Calculated properties

Crystal; Case; Theory; Remark; Result
Si(100)-(2×1) with one OH and one H coadsorbed on each dimer in a non-alternating arrangement along the row; "C atom (in C4F5; bonded to 2 C and F) of reacted hexafluorobutadiene (split into C4F5 (on Si) and F (on Si)), at a coverage of 0.85/nm²"; HSE06 ΔSCF on r²SCAN+rVV10 geometries; "its lab check passed, but had no case like this; other products may be lower"; C 1s XPS binding energy referred to the vacuum level of the surface before adsorption and calibrated to a single measured peak 292.31 eV
amorphous HfO2 with 6.7 OH per nm²; "C atom (bonded to 3 H and N; one of 8 alike) of intact adsorbed Hf(NMe2)4, coverage 0.84 per nm²"; r²SCAN ΔSCF on r²SCAN+rVV10 geometries; "its lab check passed, but had no case like this; one small patch, and a learned potential made the glass; at best metastable, as a reacted form is lower; a bond of the surface opens"; C 1s XPS binding energy referred to the vacuum level of the surface before adsorption and calibrated to a single measured peak 290.29 eV
dried amorphous SiO2 substrate with exposed, strained silicon sites and 1.4 × 10¹⁴ free OH groups per cm²; "C atom (bonded to H, 2 C and Hf; one of 5 alike) of intact adsorbed HfCp(NMe2)3, at a coverage of 0.69/nm²"; r²SCAN ΔSCF on r²SCAN+rVV10 geometries; "its lab check passed, but had no case like this; one small patch, and a learned potential made the glass; the surface is metastable, as it has a lower form; partly dissociated, with a bond stretched by over 18%"; C 1s XPS binding energy referred to the vacuum level of the surface before adsorption and calibrated to a single measured peak 290.98 eV
hydroxylated wurtzite ZnO(0001), with 5.6 bridging OH per nm²; "C atom (in C2H6Al; bonded to 3 H and Al; C-Al 2.00 Å) of reacted AlMe2Cl (split into C2H6Al (on O) and Cl (on Zn)), coverage 0.92 per nm²"; HSE06 ΔSCF on r²SCAN+rVV10 geometries; "its lab check passed, but had no case like this; the slab has an unscreened polarization field; the slab's own field lowers the top's lines by roughly 0.2 eV against the substrate's; other products may be lower"; C 1s XPS binding energy referred to the vacuum level of the surface before adsorption and calibrated to a single measured peak 286.63 eV
adsorbate-free Cu (111) facet; "C atom (bonded to O and 2 C, and to Cu of the surface; C-O 1.31 Å, C-C 1.40 to 1.53 Å, C-surface Cu 2.36 Å) of intact adsorbed hexafluoroacetylacetone (enol), at a coverage of 1.14/nm²"; PBEsol ΔSCF on r²SCAN+rVV10 geometries; its lab check passed, but had no case like this; C 1s binding energy (referenced to the Fermi level, calibrated to one measured line) 285.75 eV
gaseous dicobalt hexacarbonyl tert-butylacetylene (CCTBA); C atom (bonded to 4 C), free molecule; PBEsol ΔSCF on r²SCAN+rVV10 geometries; -; "vacuum-referenced C 1s core-level binding energy calibrated against one experimental peak 291.31 eV; EB(C 1s) − EB(C 1s of C bonded to 4 H in gas-phase CH4) 0.47 eV"
gaseous (diethylamino)trimethylsilane (SiMe3(NEt2)); "C atom (bonded to 3 H and C; one of 2 alike), free molecule"; PBEsol ΔSCF on r²SCAN+rVV10 geometries; -; "vacuum-referenced C 1s core-level binding energy calibrated against one experimental peak 290.23 eV; EB(C 1s) − EB(C 1s of C bonded to 4 H in gas-phase CH4) -0.61 eV"
Ru(0001) surface with a 1/4 ML p(2×2) oxygen adlayer in hcp hollow sites; "C atom (bonded to 3 H and N; C-N 1.46 Å; one of 4 alike) of intact adsorbed ZrCp(NMe2)3, at a coverage of 0.99/nm²"; RPBE ΔSCF on r²SCAN+rVV10 geometries; its lab check passed, but had no case like this; C 1s binding energy (referenced to the Fermi level, calibrated to one measured line) 285.27 eV
adsorbate-free Mo (110) facet; "C atom (bonded to O and Mo, and to 3 Mo of the surface; C-O 1.25 Å, C-Mo 2.26 Å, C-surface Mo 2.07 to 2.62 Å) of intact adsorbed Mo(CO)6, at a coverage of 0.89/nm²"; RPBE ΔSCF on r²SCAN+rVV10 geometries; "its lab check passed, but had no case like this; partly dissociated, with a bond stretched by over 18%"; C 1s binding energy (referenced to the Fermi level, calibrated to one measured line) 284.93 eV
adsorbate-free W (110) facet; "C atom (in C5H5Ru; bonded to H, 2 C and Ru; one of 5 alike) of the adsorbed product of the step RuCp2 → Ru(C5H5)* + C5H5*, at a coverage of 0.88/nm²"; PBEsol ΔSCF on r²SCAN+rVV10 geometries; "its lab check passed, but had no case like this; the product may have lower forms"; C 1s binding energy (referenced to the Fermi level, calibrated to one measured line) 284.41 eV
clean RuAl(110) surface; "C atom (in C2H6N; bonded to 3 H and N) of reacted Sn(NMe2)4 (split into C6H18N3Sn (on Al and Ru) and C2H6N (on Al and Ru)), at a coverage of 1.00/nm²"; PBEsol ΔSCF on r²SCAN+rVV10 geometries; "its lab check passed, but had no case like this; other products may be lower"; C 1s binding energy (referenced to the Fermi level, calibrated to one measured line) 285.09 eV
adsorbate-free (111) surface of CoSi2 with Si/Co/Si as its top three atomic layers; C atom (bonded to O and Mo, and to Co of the surface) of intact adsorbed Mo(CO)6, at a coverage of 0.91/nm²; RPBE ΔSCF on r²SCAN+rVV10 geometries; "its lab check passed, but had no case like this; at best metastable, as a reacted form is lower"; C 1s binding energy (referenced to the Fermi level, calibrated to one measured line) 285.07 eV
a-Si3N4 with 4.3 NH2 sites and 4.3 NH sites per nm² of surface; "C atom (in a molecule with no bond to the surface; bonded to H and 2 O) of intact adsorbed HCOOH, at a coverage of 0.86/nm²"; r²SCAN ΔSCF on r²SCAN+rVV10 geometries; "its lab check passed, but had no case like this; one small patch, and a learned potential made the glass; the surface is metastable, as it has a lower form; less sure, as electrons probably drifted into a level that the hole pulls down"; C 1s XPS binding energy referred to the vacuum level of the surface before adsorption and calibrated to a single measured peak 292.96 eV
gaseous N,N'-di-tert-butylacetamidine (HtBu-amd); C atom (bonded to 2 N and C), free molecule; r²SCAN ΔSCF on r²SCAN+rVV10 geometries; -; "vacuum-referenced C 1s core-level binding energy calibrated against one experimental peak 291.88 eV; EB(C 1s) − EB(C 1s of C bonded to 4 H in gas-phase CH4) 1.04 eV; initial-state C 1s chemical shift referenced to C bonded to 4 H atoms in the free CH4 molecule 2.32 eV; C 1s BE shift due to final-state effects, referenced to C with 4 bonded H neighbors in CH4 vapor -1.28 eV"
bare Co(0001); "C atom (in CH3; bonded to 3 H, and to 3 Co of the surface; one of 2 alike) of reacted GaMe3 (split into CH3Ga (on Co) and 2 × CH3 (on Co)), coverage 1.19 per nm²"; PBEsol ΔSCF on r²SCAN+rVV10 geometries; "its lab check passed, but had no case like this; other products may be lower"; C 1s binding energy (referenced to the Fermi level, calibrated to one measured line) 284.00 eV
gaseous trifluoroacetylacetone (enol) (Htfac); C atom (bonded to H and 2 C), free molecule; PBEsol ΔSCF on r²SCAN+rVV10 geometries; -; "vacuum-referenced C 1s core-level binding energy calibrated against one experimental peak 290.99 eV; EB(C 1s) − EB(C 1s of C bonded to 4 H in gas-phase CH4) 0.15 eV"
gaseous acetylacetone (enol) (Hacac); "C atom (bonded to O and 2 C; C-O 1.25 Å, C-C 1.43 to 1.50 Å), isolated molecule"; PBEsol ΔSCF on r²SCAN+rVV10 geometries; -; "vacuum-referenced C 1s core-level binding energy calibrated against one experimental peak 292.84 eV; EB(C 1s) − EB(C 1s of C bonded to 4 H in gas-phase CH4) 2.00 eV"
gaseous diethylamine (HNEt2); "C atom (bonded to 2 H, N and C; one of 2 alike), free molecule"; r²SCAN ΔSCF on r²SCAN+rVV10 geometries; -; "vacuum-referenced C 1s core-level binding energy calibrated against one experimental peak 291.25 eV; EB(C 1s) − EB(C 1s of C bonded to 4 H in gas-phase CH4) 0.41 eV; initial-state C 1s chemical shift referenced to C bonded to 4 H atoms in the free CH4 molecule 1.10 eV; C 1s BE shift due to final-state effects, referenced to C with 4 bonded H neighbors in CH4 vapor -0.69 eV"
bare Rh(111); "C atom (bonded to H and 2 C, and to Rh of the surface; one of 2 alike) of intact adsorbed pyrrole, coverage 1.01 per nm²"; PBEsol ΔSCF on r²SCAN+rVV10 geometries; its lab check passed, but had no case like this; C 1s binding energy (referenced to the Fermi level, calibrated to one measured line) 284.56 eV
gaseous trimethylgallium (GaMe3); "C atom (bonded to 3 H and Ga; one of 3 alike), free molecule"; PBEsol ΔSCF on r²SCAN+rVV10 geometries; its lab check passed, but lacked some of these elements; "vacuum-referenced C 1s core-level binding energy calibrated against one experimental peak 289.67 eV; EB(C 1s) − EB(C 1s of C bonded to 4 H in gas-phase CH4) -1.17 eV"
bare Pt(111); "C atom (in C9H9O3Ru; bonded to 3 H and C) of the adsorbed product of the step Ru(dmbd)(CO)3 → C9H9O3Ru* + H* (Ru(dmbd)(CO)3 dissociates at a C-H bond of one of the diene's methyls; dmbd = 2,3-dimethylbutadiene), coverage 0.94 per nm²"; r²SCAN ΔSCF on r²SCAN+rVV10 geometries; "its lab check passed, but had no case like this; the program warned about the relaxation's electronic state; the product may have lower forms"; C 1s binding energy (referenced to the Fermi level, calibrated to one measured line) 284.02 eV
clean NiSi(010) slab (Miller indices referred to the Pnma cell with b shortest); C atom (bonded to H and 2 C, and to Ni of the surface) of intact adsorbed thiophene, at a coverage of 0.89/nm²; r²SCAN ΔSCF on r²SCAN+rVV10 geometries; "its lab check passed, but had no case like this; the thin slab distorts; the surface is metastable, as it has a lower form"; C 1s binding energy (referenced to the Fermi level, calibrated to one measured line) 284.61 eV
bare α-Al2O3(0001); "C atom (bonded to N and 2 C; C-N 1.35 Å, C-C 1.40 to 1.41 Å) of intact adsorbed benzotriazole, coverage 0.73 per nm²"; PBEsol ΔSCF on r²SCAN+rVV10 geometries; its lab check passed, but had no case like this; C 1s XPS binding energy referred to the vacuum level of the surface before adsorption and calibrated to a single measured peak 291.36 eV
hydroxylated monoclinic ZrO2(-111), with 4.5 bridging OH per nm²; "C atom (in C11H24HfN3; bonded to H, 2 C and Hf; one of 5 alike) of reacted HfCp(NMe2)3 (turned into C11H24HfN3 (with H from the slab, on O)), coverage 0.75 per nm²"; r²SCAN ΔSCF on r²SCAN+rVV10 geometries; "its lab check passed, but had no case like this; other products may be lower"; C 1s XPS binding energy referred to the vacuum level of the surface before adsorption and calibrated to a single measured peak 289.76 eV